Simulation summary

[HSE06] hexagonal HNiOCl (P6_3mc), (11-20) facet, 8.3 Å thick: electron affinity (EA) = 3.71 eV
[MACE-MPA-0 (machine-learned potential)] tetragonal intermetallic Ta5Fe (P4/mmm), (101) facet, 12.1 Å thick: specific surface energy = 2.52 J m⁻²
[r²SCAN+rVV10] cubic IrAsTe (P2_13), (001) facet, 15.4 Å thick: theoretical bandgap = 0.48 eV
[vdW-DF3-opt2] hexagonal intermetallic ZrCuSn (P6_3mc), neutral Zr monovacancy (V_Zr), 36-atom simulation cell, with respect to the elemental phases (remark: doubtful: it includes the strain energy of another functional's geometry): defect formation enthalpy ΔHf = 1.46 eV